Computed values

The Si_{F} defect in rhombohedral aluminium trifluoride was studied in r2SCAN meta-GGA, where its number of unpaired electrons in the +3 charge state equals 0.0, its number of unpaired electrons in the +2 charge state equals 1, its number of unpaired electrons in the +1 charge state equals 0.0, its number of unpaired electrons in the 0 charge state equals 1, its number of unpaired electrons in the -1 charge state equals 0.0 and its number of unpaired electrons in the -2 charge state equals 1. The Y_{Ga} defect in corundum-type gallium sesquioxide (uncharged defects at 1E20/cm3, 300 K, relaxation-time approx.) was studied in r²SCAN + T-matrix and Boltzmann transport (remark: this method missed its lab check), where its phonon frequency at 50% thermal conductivity accumulation equals 2.5 THz and its phonon mean free path (MFP) at which cumulative κ reaches 50% of the total equals 61 nm. Within HSE06 on r²SCAN geometries, an H on metal at an O vacancy holding two H (charge 0) in amorphous oxide with a metal composition of In:Ga:Zn = 5:1:6 (remark: such values missed their lab check, which had only other elements; a learned potential made the glass; some sites include a lasting rearrangement of the glass) is found to have a mean magnitude of the ²H quadrupolar coupling constant C_Q over 8 sites of 0.058 MHz, a lowest absolute value of C_Q(²H) across 8 sites of 0.041 MHz, a max abs(C_Q) for ²H over 8 sites of 0.086 MHz and a 1σ spread in the magnitude of C_Q(²H) across 8 sites of 0.017 MHz. W dopant on the Zr site at the 180° (010) domain wall in orthorhombic Pca2_1 ZrO2 (tetragonal order reversed and polar layers in registry across the DW (local Pbca structure), defect charge +2, site (0, 0, 0) of the nonpolar reference cell, 1 defect/54 Å² of DW) was studied in r²SCAN+rVV10 (remark: not checked against measurements; uncorrected for its images' field, which can attract the wall), where its domain-wall binding energy of the defect (positive = bound) equals -0.010 eV and its absolute difference in defect energy between the two domains equals 0.001 eV.